Simulation summary

CaPN in P21/m / PBEsol / formation energy: -0.96 eV per atom
Al2S3 in Cc / r2SCAN+D3(BJ) (remark: doubtful: it includes the strain energy of another functional's geometry) / formation energy: -1.31 eV per atom [expt.: Al2S3 (P61): formation enthalpy = -172.9 kcal/mol (298 K, combustion microbomb calorimetry)]
CdRb2F6 in Fm-3m / r2SCAN+SOC / formation energy: -2.09 eV per atom
AuCuGa2Te2Se2 in C2 / WC (remark: doubtful: it includes the strain energy of another functional's geometry) / formation energy: -0.25 eV per atom
MoTiSi3C5 in P3m1 / vdW-DF3-opt2 / formation energy: 0.02 eV per atom
GaAl2Zr in I4/mmm / PBEsol / formation energy: -0.52 eV per atom
SnPb3Cl8 in Cm / SevenNet-l3i5 (machine-learned potential) / formation energy: -1.16 eV per atom
SnMg2GeN4 in Pmn21 / r2SCAN+D3(BJ)-ATM (remark: doubtful: it includes the strain energy of another functional's geometry) / formation energy: -0.64 eV per atom
YPSe4 in P-1 / rVV10 / formation energy: -0.80 eV per atom
RhKTe2 in P-3m1 / LAK (remark: doubtful: it includes the strain energy of another functional's geometry) / formation energy: -0.72 eV per atom
AlTa2C in R-3m / PBEsol / formation energy: -0.46 eV per atom
Ag2BaAs4 in Fddd / HSE06 / formation energy: -0.33 eV per atom
ZrTi3S8 in R-3m / LDA / formation energy: -1.50 eV per atom
InOsMoLi in F-43m / PET-MAD-S 1.6 (machine-learned potential) / formation energy: 0.06 eV per atom
Ga4AlInN2As4 in P1 / r2SCAN / formation energy: -0.34 eV per atom
NbHfSi2As2 in P4mm / r2SCAN+SOC / formation energy: -0.70 eV per atom
stannite HgCu2GeTe4 in I-42m / HSE06 / formation energy: -0.23 eV per atom
KCsC8N6 in Cm / PBEsol / formation energy: 0.13 eV per atom
GaAuLaBa in F-43m / SCAN / formation energy: -0.62 eV per atom
Al2Bi2BaO7 in R32 / r2SCAN / formation energy: -2.43 eV per atom
RuNb3 in Pm-3n / LDA / formation energy: -0.20 eV per atom
Na2TaNb5O16 in P1 / PBEsol (remark: doubtful: the cell isn't fully relaxed) / formation energy: -2.69 eV per atom
PbPtCd2Sr in I4mm / LDA (remark: doubtful: it includes the strain energy of another functional's geometry) / formation energy: -0.38 eV per atom
Zn2MgO3 in Immm / HSE06 / formation energy: -1.60 eV per atom